First-principles data

## Ni₂CuAl in I4/mmm, (100)-oriented surface, 9.3 Å thick film
DFT-LDA results
remark: doubtful: it includes the strain energy of another functional's geometry
surface energy: 2.40 J/m²

## MgCdHf₂Bi₂ in Cmcm
WC results
density of states within about 0.4 eV of the Fermi level: 0.475 states/eV per atom

## Ga₄Al₂P₃As₃ in P4̄m2
DFT-LDA results
computed widest gap near the Fermi level: 1.167 eV
computed gap between filled and empty levels: 1.167 eV

## FeCoPt4Ni4 in P4mm, (110) surface, 7.5 Å film
HSE06 hybrid DFT results
remark: doubtful: it includes the strain energy of another functional's geometry
surface energy: 1.90 J/m²

## RhSbSe₄ in C2/m, 2D slab, 3-layer slab
HISS+SOC results
computed band gap: 1.20 eV

## Ag₃SnSb in P2₁/m
optB88-vdW results
remark: doubtful: it includes the strain energy of another functional's geometry
formation energy: 0.17 eV per atom

## MgGePAs in I2₁2₁2₁
MGGAC results
hole mass (harmonic mean over directions): 0.333 m_e

## Zr₅Ge₂Sb in Fmmm
r2SCAN+SOC results
density of states within about 0.4 eV of the Fermi level: 0.831 states/eV per atom